DFT results

2H-elemental silver, (0001)-plane biaxial strain: +3%, cell clamped out of plane / GGA-PBE / N(E) within ~0.2 eV of E_F 0.292 states/eV per atom / average electron speed at the Fermi level 12.97 10⁵ m/s
WRe7 (space group Pmmm) / r2SCAN meta-GGA / N(E) within ~0.2 eV of E_F 0.736 states/eV per atom
cubic InRu (space group Pm-3m, #221) / PW91 / N(E) within ~0.2 eV of E_F 1.139 states/eV per atom / average electron speed at the Fermi level 3.692 10⁵ m/s
MnS2 (space group Pnnm), -0.75% uniaxial strain along [100] / GGA-PBEsol / N(E) within ~0.2 eV of E_F 0.278 states/eV per atom / largest local spin magnetic moment μ_spin 1.060 μ_B / ΔE vs. the undeformed cell 0.627 meV atom⁻¹ / stress along the uniaxial loading direction (positive for tension) -1.930 GPa; vs experiment: unstrained MnS2 (pyrite, Pa-3): ordered moment = 5 μB (for Mn)
monoclinic TaNiH (space group Cm, #8), at the lattice parameters of TaVH / GGA-PBEsol / N(E) within ~0.2 eV of E_F 0.665 states/eV per atom / average electron speed at the Fermi level 3.329 10⁵ m/s
Ag3Zn3CdSn (space group Pmm2) / GGA-PBEsol (remark: doubtful: the k-mesh, or the interpolation on it, may be too coarse) / N(E) within ~0.2 eV of E_F 0.304 states/eV per atom
TiBiFe2O6 (space group R3), +0.8% uniaxial strain along [1-100] / GGA-PBEsol (remark: not the ground state) / N(E) within ~0.2 eV of E_F 0.572 states/eV per atom / DOS spin polarization near E_F -99.29 % / largest local spin magnetic moment μ_spin 3.494 μ_B / ΔE vs. the undeformed cell 0.328 meV atom⁻¹ / stress along the uniaxial loading direction (positive for tension) 1.200 GPa
trigonal Hf6CO (space group P312, #149) / GGA-PBE / N(E) within ~0.2 eV of E_F 0.410 states/eV per atom